{"compound": "YRu2P2", "space_group": "I4/mmm", "system": "+3.38% shear strain between [100] and [001]", "method": "r2SCAN+SOC", "DOS within ~0.2 eV of EF [states/eV per atom]": 0.355}